At the r2SCAN molecular dynamics level, the recoil ejection of RuO from the surface of initially bare Ru(0001), then modified (added O: 1.3 per nm²) (kick along the outward normal to the group RuO as a whole with ligands that it shared with its neighbours, which has 9 Ru-Ru and 2 O-Ru bonds to the surface and whose Ru lies 1.09 Å below the highest atom, 0.76 nm² cell at 0 K, one trajectory after a recoil of 10.3 eV, the departing fragment being the kicked atoms with any ligands that hung on them, less any that have broken away) shows a sum of the atomic-sphere magnetic moments of the departing fragment at 167.72 fs of 3.32 Bohr magnetons.

At the r2SCAN with HSE06 band edges level, an Au interstitial defect in cubic lanthanum oxide (remark: a lower state may be missing; the carriers may be the host's own; the guest may have taken a host atom's site; a further charge may be stable) shows a lowest stable net charge of -1 e.

At the PBEsol on HSE06 geometries level, the Ge–Hf complex (Ge_Y–Hf_Y) in bixbyite yttrium oxide (charge -1, spin 1/2, on the Y site with 6 O at a mean 2.28 Å and the Y site with 6 O at a mean 2.28 Å, about C1 symmetry, nucleus: Y with 6 O at 2.20 to 2.35 Å, 3.42 Å from the atom with the most spin) shows a Voronoi spin population of the atom of 0.059 electrons.

According to DFT-r2SCAN, the 14 O atoms (those within 4 Å of the defect) at an O vacancy holding one H (charge +1; as H on metal; the missing O was bonded to 3 Ga; nearest metals Ga at 2.0 Å, Ga at 2.1 Å, Ga at 2.2 Å, In at 3.5 Å and In at 3.7 Å) in non-crystalline In-Ga oxide of metal composition In:Ga = 1:5 (remark: not checked against measurements; a learned potential made the glass; without the cell's charged background, about 0.2 eV higher per unit of positive charge) has an average initial-state O 1s core-level binding energy shift relative to the same atoms in the defect-free structure of 0.07 eV.

According to DFT-r2SCAN, the Ga–N complex (Ga_Zr–N_O) in m-zirconia (charge +4, at a 3-fold site of O, C1 symmetry, local vibrational mode: the 3rd highest of 3) (remark: its lab check passed, but had no case like this; the structure may be metastable in r2SCAN; may lie within the host's longitudinal optical band) has a harmonic frequency ω of 840 cm⁻¹ and a harmonic frequency ω with nitrogen-15 substituted for the defect's nitrogen-14 atom of 834 cm⁻¹.

According to optB88-vdW//rev-vdW-DF2, Ir(CH2CHCH2)3(ads) → Ir(CH2CHCH2)2(CH2CCH2)(ads) + H(ads) on Ir(211) at a H precoverage of 5.5 nm⁻² (surface cell area 1.82 nm²) (remark: the same calculation in rev-vdW-DF2 missed its lab check on clean surfaces' barriers) has a reaction barrier measured from the adsorbed reactant of 0.65 eV and a transition-state energy relative to that on the clean surface, both referenced to the gas phase of 1.26 eV.

According to r2SCAN+rVV10, a surface Mo atom (bonded to 10 Mo, and to 2 C and Ni of the adsorbate; 0.1 Å above the adsorbate-free surface's top heavy atom; one of 2 alike) beside reacted NiCp2 (split into C10H9Ni (on Mo) and H (on Mo)) on bare Mo(110) (coverage 0.89 per nm²) (remark: other products may be lower) has a minimum bond distance r_min(Mo–Mo) of 2.71 Å, a length of the longest molybdenum–molybdenum bond of 3.20 Å, a min. Mo-C bond length (C in adsorbate) of 2.39 Å, a length of the longest molybdenum–carbon bond to the adsorbed species of 2.44 Å and a surface–adsorbate Mo–Ni bond length of 2.75 Å.

According to DFT-HSE06, the S–vacancy complex (S_N–V_Ga) in wurtzite gallium nitride (P63mc, #186) (N↑ − N↓ equivalent to 1 μB at q = -1 and 0 μB at q = -2) (remark: such values missed their lab check) has a spectral width of the emission at T = 0 K (e⁻ capture, initial q = -1) of 0.42 eV and a full width at half maximum of the emission band at 0 K for hole capture at charge -2 of 0.37 eV.

At the LAK on r2SCAN geometries level, a Zn atom (bonded to 4 O at 1.88 to 2.06 Å) in non-crystalline Ga-Zn oxide of metal composition Ga:Zn = 1:1 (no defects, quench #8) (remark: such values missed their lab check; a learned potential made the glass; the sign means little, as η is near 1) shows a ⁶⁷Zn quadrupole coupling C_Q (eQV_zz/h) of 28.9 MHz.

At the LAK with a full core hole on r2SCAN geometries level, the O atom (of those within 4 Å) whose 1s level changes most at an O vacancy (charge +2) in a-In–Ga–Zn–O with cation ratio In:Ga:Zn = 5:1:6 (remark: such values missed their lab check; a learned potential made the glass; some sites aren't minima in HSE06; some sites include a lasting rearrangement of the glass) shows a photon energy at which the O K-edge absorption cross-section rises to 0.25 Mb (mean of the 5 sites where the absorber is bonded to 1 In, 1 Ga and 2 Zn, 1 eV broadening, calibrated on the experimental ZnO peak) of 531.60 eV, a mean E_onset at the O K edge (5 sites bonded to 1 In + 3 Zn, threshold 0.25 Mb, broadening 1 eV, calibrated to expt. ZnO peak) of 531.47 eV, a mean O K-edge centroid energy for 28 sites (528–548 eV window, 1 eV broadening, calibrated against the experimental ZnO peak) of 538.31 eV, a min E_centroid across 28 sites for O K-edge XAS (528–548 eV, 1 eV broadening, calibrated on the measured ZnO peak) of 537.71 eV, a max E_centroid across 28 sites for O K-edge XAS (528–548 eV, 1 eV broadening, calibrated on the measured ZnO peak) of 538.93 eV and a 1σ spread of the O K-edge absorption centroid over 28 sites of 0.25 eV.

According to r2SCAN with semicore states, the 108 O atoms in amorphous In-Ga oxide (In:Ga = 1:2) (defect-free, quenched sample 5) (remark: such values missed their lab check; a learned potential made the glass) has a mean absolute ¹⁷O NQCC (C_Q) over all O nuclei of 4.41 MHz, an average absolute ¹⁷O NQCC (C_Q) across the 82 sites bonded to 3 metal cations of 4.92 MHz and an average absolute ¹⁷O NQCC (C_Q) across the 25 sites bonded to 4 metal cations of 2.66 MHz.

According to DFT-HSE06, the N–vacancy complex (N_O–V_O) in baddeleyite-type hafnium oxide (first O site 4-coordinate by Hf, mean 2.20 Å, second O site 3-coordinate by Hf, mean 2.08 Å, spin-only moments 1 μB (charge 0) and 0 μB (charge -1), charge -1 in a higher-lying local minimum) has a mass-weighted structural difference ΔQ = (Σ mi ΔR_i²)^½ between charge states 0 and -1 of 3.29 amu^½ Å and a largest atomic displacement between the 0 and -1 charge states of 0.16 Å.